First-principles data

Q: What does r2SCANh give for CuAsF5 (C2/c)?
A: The M_tot per cell is 4 μB and the maximum local spin moment is 0.815 μB.

Q: What does hybrid DFT (HSE06) give for indium substituting for magnesium (In_{Mg}) (site 1 of 2) in Mg2PbMnO6 (R3, rhombohedral) (1 in every 8 substituted) (remark: doubtful)?
A: The M_tot per cell is 13 μB.

Q: What does r2SCAN+rVV10 give for copper substituting for zinc (Cu_{Zn}) (6-fold site) in MgZn3Sn2O8 (Imm2, orthorhombic) (1 in every 6 substituted)?
A: The M_tot per cell is 1 μB and the maximum local spin moment is 0.691 μB.

Task: estimate the vdW-DF-C09 result for nitrogen substituting for oxygen (N_{O}) in Hg2OCl (P-1, triclinic) (1 in every 8 substituted).
Answer: M_tot per cell 1 μB and maximum local spin moment 0.843 μB

Task: estimate the DFT (r2SCAN) result for a neutral K vacancy in perovskite KNiF3 (Pm-3m) (40-atom cell) (remark: doubtful).
Answer: M_tot per cell 0.003 μB and maximum local spin moment 1.772 μB

Task: estimate the hybrid DFT (HSE06) result for Sr substituting for Cs in Cs2NaInH6 (Fm-3m) (1 in 8) (remark: doubtful).
Answer: M_tot per cell 0.250 μB and maximum local spin moment 0.019 μB

Task: estimate the r2SCAN+D3(BJ)-ATM result for a neutral missing nitrogen atom (v_{N}) in LiSr4B3N6 (Im-3m, cubic) (28-atom host supercell).
Answer: M_tot per cell 1 μB and maximum local spin moment 0.086 μB

Task: estimate the DFT (LDA) result for a neutral missing chlorine atom (v_{Cl}) (site 2 of 2) in KLaIn2Cl6 (R3, rhombohedral) (30-atom host supercell).
Answer: M_tot per cell 1 μB and maximum local spin moment 0.391 μB

Task: estimate the DFT (LDA) result for antimony substituting for sulfur (Sb_{S}) in MgZnS2 (P-4m2, tetragonal) (1 in every 16 substituted).
Answer: M_tot per cell 1 μB and maximum local spin moment 0.676 μB

Q: What does DFT-PBEsol give for neutral interstitial hydrogen (H_{i}) in FrTl2F7 (Cmmm, orthorhombic) (30-atom host supercell)?
A: The M_tot per cell is 1 μB and the maximum local spin moment is 0.733 μB.

Q: What does DFT (r2SCAN) give for scandium substituting for hafnium (Sc_{Hf}) (site 2 of 2) in Sr3CaHf4O12 (Pm, monoclinic) (1 in every 8 substituted)?
A: The M_tot per cell is 0.998 μB and the maximum local spin moment is 0.129 μB.

Q: What does r2SCAN+D3(BJ) give for the neutral arsenic self-interstitial (As_{i}) in In2Ga2P3As (Fmm2, orthorhombic) (32-atom host supercell)?
A: The M_tot per cell is 1 μB and the maximum local spin moment is 0.181 μB.

Q: What does DFT-PBEsol give for Pb substituting for Na in NaLiS (P4/nmm) (12.5% Pb)?
A: The M_tot per cell is 1 μB and the maximum local spin moment is 0.276 μB.

Q: What does r2SCAN+D3(BJ) give for Na substituting for Al (1-fold site) in rhombohedral Al4C3 (R-3m) (2.78% Na) (remark: doubtful: the moment doesn't fit the electron count, so bands are partly filled on this k-mesh)?
A: The M_tot per cell is 1.778 μB and the maximum local spin moment is 0.464 μB.

Q: What does DFT-PBEsol give for hydrogen substituting for oxygen (H_{O}) in Ca4AsBiO (I4mm, tetragonal) (1 in every 5 substituted) (remark: doubtful: the moment doesn't fit the electron count, so bands are partly filled on this k-mesh)?
A: The M_tot per cell is 0.852 μB and the maximum local spin moment is 0.069 μB.

Task: estimate the HISS result for selenium substituting for phosphorus (Se_{P}) in SnPS3 (P2_1/c, monoclinic) (1 in every 8 substituted).
Answer: M_tot per cell 1 μB and maximum local spin moment 0.546 μB